Formula  Space group  System  Theory  Work function [eV]  experiment
Tb4Zr2N5 (021)  C2/m  -  r²SCAN  2.81  -
Mn2GaB2  Cmmm  (111) surface  r²SCAN  4.71  -
Tm2Rh3Ge5 (010)  C2/c  -  r²SCAN  4.19  -
PaGa3 (10-11)  P6_3/mmc  -  r²SCAN  4.07  -
Mo4NiGe3 (001)  I4/mcm  NSP calculation  r²SCAN  4.47  -
Sc2PN (21-30)  P6_3/mmc  -  r²SCAN  3.94  -
WSi (102)  P4/mmm  -  r²SCAN  4.99  -
Ba4ZnO (110)  P4/nmm  -  r²SCAN  2.43  -
ZrGaAl2 (213)  I4/mmm  -  r²SCAN  3.92  -
Sc5Ta2N8  Cmcm  (130) surface  r²SCAN  2.66  -
Cs2PdAu2 (110)  Cmcm  -  r²SCAN+rVV10  1.74  -
Mo4Al3B4 (001)  Immm  -  r²SCAN  4.25  -
Fe2Pt (101)  I4/mmm  -  r²SCAN  4.26  -
C11b niobium disilicide (101)  -  -  r²SCAN  4.85  NbSi2 (P6222): work function 4.18 eV (298 K)
Ti2MnFe (221)  Fm-3m  -  r²SCAN  3.73  -
Cr4ZrN5 (101)  C2/m  -  r²SCAN  3.53  -